BiAg4Mg5 in P4/mmm / r²SCAN / 450 nm reflectance 81 % / 550 nm reflectance 83 % / 633 nm reflectance 82 % / 650 nm reflectance 81 %
SrLa3Ir8 in R3m / r²SCAN / 450 nm reflectance 55 % / 550 nm reflectance 68 % / 633 nm reflectance 69 % / 650 nm reflectance 69 %
LuNiSn in Pnma / r²SCAN / 450 nm reflectance 43 % / 550 nm reflectance 45 % / 633 nm reflectance 51 % / 650 nm reflectance 52 %
AuNi4Mn in F-43m / r²SCAN / 450 nm reflectance 54 % / 550 nm reflectance 58 % / 633 nm reflectance 62 % / 650 nm reflectance 63 %
Sn7Au2Ba3 in Cmmm / r²SCAN / 450 nm reflectance 51 % / 550 nm reflectance 58 % / 633 nm reflectance 61 % / 650 nm reflectance 62 %
TiW2Cr in F-43m / r²SCAN / 450 nm reflectance 55 % / 550 nm reflectance 57 % / 633 nm reflectance 56 % / 650 nm reflectance 57 %
In2CuY in I4/mmm / r²SCAN / 450 nm reflectance 62 % / 550 nm reflectance 63 % / 633 nm reflectance 61 % / 650 nm reflectance 61 %
Th3BSe2 in C2/m / r2SCAN+rVV10 / 450 nm reflectance 29 % / 550 nm reflectance 34 % / 633 nm reflectance 34 % / 650 nm reflectance 34 %
Zn17ZrHf in R3m / r²SCAN / 450 nm reflectance 56 % / 550 nm reflectance 56 % / 633 nm reflectance 57 % / 650 nm reflectance 56 %
In5Pd2Hf4 in P2/m / r²SCAN / 450 nm reflectance 53 % / 550 nm reflectance 55 % / 633 nm reflectance 56 % / 650 nm reflectance 57 %
SnZn8Au2 in C2/m / r²SCAN / 450 nm reflectance 86 % / 550 nm reflectance 88 % / 633 nm reflectance 88 % / 650 nm reflectance 88 %
Sn3Pd2Sr3 in C2/m / r²SCAN / 450 nm reflectance 44 % / 550 nm reflectance 54 % / 633 nm reflectance 55 % / 650 nm reflectance 56 %
Zr3HfC2S2 in P3m1 / r²SCAN / 450 nm reflectance 39 % / 550 nm reflectance 45 % / 633 nm reflectance 48 % / 650 nm reflectance 51 %
CuScB4 in Pbam / r²SCAN / 450 nm reflectance 41 % / 550 nm reflectance 39 % / 633 nm reflectance 44 % / 650 nm reflectance 45 %
TiP-type ZrAs in P63/mmc / r²SCAN / 450 nm reflectance 38 % / 550 nm reflectance 45 % / 633 nm reflectance 53 % / 650 nm reflectance 54 %
GaY6Te3S2 in C2/m / r2SCAN+rVV10 / 450 nm reflectance 28 % / 550 nm reflectance 31 % / 633 nm reflectance 35 % / 650 nm reflectance 37 %
Zn8CuMg3 in R3m / r²SCAN / 450 nm reflectance 78 % / 550 nm reflectance 78 % / 633 nm reflectance 75 % / 650 nm reflectance 74 %
Mo4VSi3 in I4/mcm / r²SCAN / 450 nm reflectance 54 % / 550 nm reflectance 53 % / 633 nm reflectance 57 % / 650 nm reflectance 57 %
ZrSc2YS4 in P2/m / r²SCAN / 450 nm reflectance 48 % / 550 nm reflectance 74 % / 633 nm reflectance 82 % / 650 nm reflectance 84 %
IrB3 in P63/mmc / r²SCAN / 450 nm reflectance 31 % / 550 nm reflectance 41 % / 633 nm reflectance 49 % / 650 nm reflectance 50 %
PtCu6Au5 in Immm / r²SCAN / 450 nm reflectance 54 % / 550 nm reflectance 63 % / 633 nm reflectance 68 % / 650 nm reflectance 69 %
NiY8Se3S4 in R-3m / r²SCAN / 450 nm reflectance 22 % / 550 nm reflectance 29 % / 633 nm reflectance 41 % / 650 nm reflectance 44 %
HfSc2As2 in P4/mbm / r²SCAN / 450 nm reflectance 40 % / 550 nm reflectance 45 % / 633 nm reflectance 45 % / 650 nm reflectance 45 %
VLiTe2 in C2/m / r²SCAN / 450 nm reflectance 34 % / 550 nm reflectance 35 % / 633 nm reflectance 31 % / 650 nm reflectance 31 %